crystal; space group; system; theory; result
GaCd₂CuTe₄; I4̄2m, No. 121; gap: own, wavelength: 589, thickness: 500; r2SCAN with independent particles and HSEsol's gap, at long wavelengths; "static refractive index in the independent-particle approximation 2.93; zero-frequency birefringence at the independent-particle level 0.027"
double perovskite strontium copper tellurate (101) surface; -; -; r2SCAN meta-GGA; E_vac − E_VBM 5.17 eV
Y4In2O; P21/m; -; HSE06 hybrid DFT; "phonon mean free path at which the normalized cumulative κ_L reaches 0.5 (BTE with HSE06, T = 300 K) 24.9 nm; proportion of heat-carrying phonon scattering due to 4-phonon interactions at 300 K (Peierls-Boltzmann equation, HSE06 hybrid functional) 6.7 %"
AgZn2InTe4; I-42m; -; r2SCAN meta-GGA; "D_calc 5.74 g/cm^3; E_hull (compound itself excluded from the hull) 11 meV/atom; E_coh 2.62 eV per atom"
fresnoite (TiBa₂Si₂O₈); -; -; DFT (PBEsol); formation energy -3.10 eV per atom
hexagonal perovskite Nb₄Ba₅O₁₅ (011̄2) surface; -; -; r2SCAN meta-GGA; surface formation energy 0.88 J/m^2
Er3TlS; Pnma; (010) surface; r2SCAN meta-GGA; surface formation energy 1.16 J/m^2
Er₃CSe₂; Immm, No. 71; -; r2SCAN meta-GGA; B_0 98 GPa
SrAl₂S₄ (strontium thioaluminate); Fddd, No. 70; (113) surface plane; r2SCAN meta-GGA; surface formation energy 0.57 J/m^2
ZnMg₂S₃; Cc, No. 9; -; r2SCAN+rVV10; calculated direct band gap 3.58 eV
AlRe (001) surface; P4/nmm, No. 129; -; r2SCAN meta-GGA; surface formation energy 1.86 J/m^2
BiInS4; P2/m; -; r2SCAN+rVV10; formation energy -0.25 eV per atom